Calculated properties

Q: What does DD-RSH-CAM give for the Pd interstitial (Pdᵢ) in GeAsSe [Pnna]?
A: The distance from the Pd atom to its nearest neighbour, As (charge +2) is 2.39 Å, the distance from the Pd atom to its nearest neighbour, As (charge +1) is 2.41 Å and the distance from the Pd atom to its nearest neighbour, As (charge 0) is 2.40 Å.

Task: estimate the optB88-vdW//rev-vdW-DF2 result for the reaction HfCp2NCl* → HfCp2Cl* + N* on Hf/N-terminated HfN(100) (remark: the same calculation in rev-vdW-DF2 missed its lab check; only an estimate, as no saddle converged).
Answer: activation barrier from the adsorbed reactant 2.54 eV